DFT results

According to transition-state theory on r2SCAN+rVV10, the reaction O-H* + Ru(EtCp)(NC4H4) → O-Ru(EtCp)* + pyrrole (Ru(EtCp)(NC4H4) = (ethylcyclopentadienyl)(pyrrolyl)ruthenium) at a full inhibitor layer of (dimethylamino)trimethylsilane (bound by SiMe3(NMe2) + H* → SiC3H9* + C2H7N; 2.8 per nm²), less one molecule per cell, on amorphous SiO2 with 4.1 OH per nm² (1.45 nm² cell, gas at 10 Pa) (remark: not checked against measurements; one patch of a glass that a learned potential made; the slab has a lower form; with estimated vibrations) has an Ea for desorption of the gaseous product (Arrhenius, 250 °C) of 1.19 eV, a log10 of the prefactor of desorption of the gaseous product in s⁻¹ at 250 °C of 17.7 and a log10 of the desorption rate constant of the gaseous product in s⁻¹ at 250 °C of 6.2.
At the transition-state theory on r2SCAN+rVV10 level, the reaction Ru(dmbd)(CO)3 → Ru(dmbd)(CO)2* + CO (Ru(dmbd)(CO)3 = tricarbonyl(2,3-dimethylbutadiene)ruthenium) on TiN(111) with NH adsorbed at full coverage in the would-be N positions of the next layer (0.93 nm² supercell, gas pressure 10 Pa) (remark: not checked against measurements; a product has no bond to the surface, and might desorb) shows an Ea for desorption of the gaseous product (Arrhenius, 250 °C) of 0.12 eV, a log10 of the prefactor of desorption of the gaseous product in s⁻¹ at 250 °C of 13.8 and a log10 of the desorption rate constant of the gaseous product in s⁻¹ at 250 °C of 12.6.
At the transition-state theory on HSE06-D3(BJ)//r2SCAN+rVV10 level, the reaction O-H* + Y(MeCp)3 → O-Y(MeCp)2* + MeCpH (Y(MeCp)3 = tris(methylcyclopentadienyl)yttrium) at a full inhibitor layer of (dimethylamino)trimethylsilane (bound by SiMe3(NMe2) + H* → SiC3H9* + C2H7N; 2.5 per nm²) on amorphous HfO2 with 6.7 OH/nm² (1.19 nm² supercell, gas pressure 10 Pa) (remark: not checked against measurements; a surface atom is drawn up, over an unknown barrier; one patch of a glass that a learned potential made; with estimated vibrations) shows an Ea for desorption of the gaseous product (Arrhenius, 250 °C) of 0.57 eV and a log10 of the desorption rate constant of the gaseous product in s⁻¹ at 250 °C of 11.6.
According to transition-state theory on r2SCAN+rVV10, the reaction Ru(dmpd)* + H2 → RuH* + Hdmpd on β-Si3N4(0001) with 6.0 OH and 6.0 NH per nm², carrying the product of O-H* + Ru(dmpd)2 → O-Ru(dmpd)* + Hdmpd (1.50 nm² supercell, gas pressure 10 Pa) (remark: not checked against measurements; the precursor's own reaction is doubtful; the slab has a lower form) has an Ea for desorption of the gaseous product (Arrhenius, 250 °C) of 2.80 eV, a log10 of the prefactor of desorption of the gaseous product in s⁻¹ at 250 °C of 20.8 and a log10 of the desorption rate constant of the gaseous product in s⁻¹ at 250 °C of -6.1.
According to transition-state theory on HSE06-D3(BJ)//r2SCAN+rVV10, the reaction Ru(EtCp)* + H2 → RuH* + EtCpH on amorphous WO3 with 4.1 OH per nm² (a model of tungsten's native oxide), carrying the product of O-H* + Ru(EtCp)(dmpd) → O-Ru(EtCp)* + Hdmpd (1.46 nm² supercell, gas pressure 10 Pa) (remark: not checked against measurements; a structure isn't fully relaxed; one patch of a glass that a learned potential made; the precursor's own reaction is doubtful; with estimated vibrations) has an Ea for desorption of the gaseous product (Arrhenius, 250 °C) of 3.30 eV and a log10 of the desorption rate constant of the gaseous product in s⁻¹ at 250 °C of -12.8.
At the transition-state theory on r2SCAN+rVV10 level, the reaction O-H* + Ru(EtCp)2 → O-Ru(EtCp)* + EtCpH (Ru(EtCp)2 = bis(ethylcyclopentadienyl)ruthenium) on hydroxylated hexagonal La2O3(0001), with 10.0 OH per nm² (1.20 nm² cell, gas at 10 Pa) (remark: not checked against measurements; the slab has a lower form; the surface has many forms, and lower ones may exist) shows an Ea for desorption of the gaseous product (Arrhenius, 250 °C) of 0.75 eV, a log10 of the prefactor of desorption of the gaseous product in s⁻¹ at 250 °C of 19.1 and a log10 of the desorption rate constant of the gaseous product in s⁻¹ at 250 °C of 11.8.
According to transition-state theory on optB88-vdW//r2SCAN+rVV10, the reaction C8H10N* + H2 → PhNMe2 + H* at a full inhibitor layer of N,N-dimethylaniline (bound by PhNMe2 → C8H10N* + ½ H2; 1.9 per nm²) on clean Ru(0001) (1.57 nm² supercell, gas pressure 10 Pa) (remark: r2SCAN+rVV10 missed its lab check on layers' densities and losses) has an Ea for desorption of the gaseous product (Arrhenius, 250 °C) of 1.91 eV and a log10 of the desorption rate constant of the gaseous product in s⁻¹ at 250 °C of 1.8.
At the transition-state theory on r2SCAN+rVV10 level, the reaction Mo(PhEt)2 → Mo(PhEt)* + PhEt (Mo(PhEt)2 = bis(ethylbenzene)molybdenum) on wurtzite-type CoO(0001) surface with a bridging OH coverage of 5.7 nm⁻² (model of the native oxide of Co) (1.40 nm² supercell, gas pressure 10 Pa) (remark: not checked against measurements) shows an Ea for desorption of the gaseous product (Arrhenius, 250 °C) of 0.72 eV, a log10 of the prefactor of desorption of the gaseous product in s⁻¹ at 250 °C of 17.4 and a log10 of the desorption rate constant of the gaseous product in s⁻¹ at 250 °C of 10.4.
According to transition-state theory on optB88-vdW//r2SCAN+rVV10, the reaction C4H11O3Si* + H2 → Si(nBu)(OH)3 + H* at a full inhibitor layer of butyltrihydroxysilane (bound by Si(nBu)(OH)3 → SiC4H11O3* + ½ H2; 5.4 per nm²) on bare Cu(111) (1.48 nm² cell, gas at 10 Pa) (remark: r2SCAN+rVV10 missed its lab check on layers' densities and losses; may be too slow, as its settled product isn't used; other bonds change too; the reference surface relaxed to a lower form) has an Ea for desorption of the gaseous product (Arrhenius, 250 °C) of 1.41 eV and a log10 of the desorption rate constant of the gaseous product in s⁻¹ at 250 °C of 8.5.
According to transition-state theory on r2SCAN+rVV10, the reaction MoH(C5H5)2* + H2 → MoH2(C5H5)2* + H* (with that H on an atom that held the fragment, and then MoC10H12 leaves to the gas) on O-MoH(C5H5)2*-modified a-Ta2O5 (4.7 OH per square nanometre), the chemisorbed product of O-H* + MoCp2H2 → O-MoH(C5H5)2* + H2 (1.27 nm² supercell, gas pressure 10 Pa) (remark: not checked against measurements; one patch of a glass that a learned potential made; the precursor's own reaction is doubtful; the slab has a lower form) has an Ea for desorption of the gaseous product (Arrhenius, 250 °C) of 1.23 eV, a log10 of the prefactor of desorption of the gaseous product in s⁻¹ at 250 °C of 18.5 and a log10 of the desorption rate constant of the gaseous product in s⁻¹ at 250 °C of 6.7.
According to transition-state theory on rev-vdW-DF2//r2SCAN+rVV10, the reaction C4H10O3P* + H2O → BuPO3H2 + OH* at a full inhibitor layer of butylphosphonic acid (bound by BuPO3H2 → PC4H10O3* + ½ H2; 4.8 per nm²) on clean Pt(111) (1.67 nm² supercell, gas pressure 10 Pa) (remark: r2SCAN+rVV10 missed its lab check on layers' densities and losses; other bonds change too) has an Ea for desorption of the gaseous product (Arrhenius, 250 °C) of 1.50 eV and a log10 of the desorption rate constant of the gaseous product in s⁻¹ at 250 °C of 6.3.
According to transition-state theory on r2SCAN+rVV10, the reaction Si-H* + MoCl5 → Si-MoCl4* + HCl on hydrogen-terminated silicon (110) surface with one H atom on each topmost Si (1.25 nm² supercell, gas pressure 10 Pa) (remark: not checked against measurements) has an Ea for desorption of the gaseous product (Arrhenius, 250 °C) of 0.10 eV, a log10 of the prefactor of desorption of the gaseous product in s⁻¹ at 250 °C of 13.8 and a log10 of the desorption rate constant of the gaseous product in s⁻¹ at 250 °C of 12.8.